{"compound": "intermetallic Mn2IrPd", "space_group": "C2/m, No. 12", "system": "under biaxial strain of +2% in the (001) plane", "method": "MACE-MPA-0 (machine-learned potential)", "E_strain [meV/atom]": 7.112, "average of the two in-plane principal stresses (tension taken as positive) [GPa]": 3.714}
{"compound": "WNbCN", "space_group": "R3m, No. 160", "method": "DFT-r2SCAN", "remark": "doubtful: it includes the strain energy of another functional's geometry", "heat of formation [eV atom⁻¹]": -0.4}
{"compound": "Si3Ge2Sn", "space_group": "P3m1, No. 156", "system": "under biaxial strain of -2.4% in the (10-10) plane", "method": "SevenNet-0 (machine-learned potential)", "E_strain [meV/atom]": 8.761, "average of the two in-plane principal stresses (tension taken as positive) [GPa]": -2.428}
{"compound": "indium thallium aluminum arsenide InTlAlAs3", "space_group": "Cm, No. 8", "method": "PBE+D3(BJ)", "calculated energy gap [eV]": 0.0}
{"compound": "copper cadmium phosphide Cu2Cd3P10", "space_group": "R3m, No. 160", "system": "ε_[1-100] = +0.5%, uniaxial", "method": "DFT-PBE", "calculated energy gap [eV]": 0.9}
{"compound": "Cs2NiAsI", "space_group": "Ima2, No. 46", "method": "DFT-PBE", "remark": "doubtful: it includes the strain energy of another functional's geometry", "heat of formation [eV atom⁻¹]": -0.5}
{"compound": "intermetallic CoPtCu", "space_group": "P3m1, No. 156", "system": "using the CoAgCu cell parameters", "method": "DFT-PBE", "net magnetization [Bohr magnetons per atom]": 0.0}
{"compound": "Heusler LiAg2Sn", "space_group": "Fm-3m", "method": "revTPSS", "density of electronic states g(E) within roughly 0.2 eV on either side of the Fermi level [states/eV per atom]": 0.226, "Fermi-surface average of v_F [10⁵ m/s]": 12.30}
{"compound": "hafnium carbide HfC", "space_group": "P3m1, No. 156", "method": "DFT-r2SCAN", "atomic volume [A^3/atom]": 16}
{"compound": "Ga2Al3N4As", "space_group": "Imm2, No. 44", "method": "MACE-MPA-0 (machine-learned potential)", "heat of formation [eV atom⁻¹]": -0.8}
{"compound": "L12 TaCo3", "space_group": "Pm-3m, No. 221", "method": "DFT-PBEsol", "density of electronic states g(E) within roughly 0.2 eV on either side of the Fermi level [states/eV per atom]": 0.978, "Fermi-surface average of v_F [10⁵ m/s]": 2.591, "G_VRH [GPa]": 150.8, "VRH Young's modulus [GPa]": 382.4, "C11 [GPa]": 414.9, "C12 [GPa]": 204.3}
{"compound": "ordered SnTe0.5Se0.5", "system": "2D form", "method": "DFT-PBE", "ionization potential [eV]": 4.2}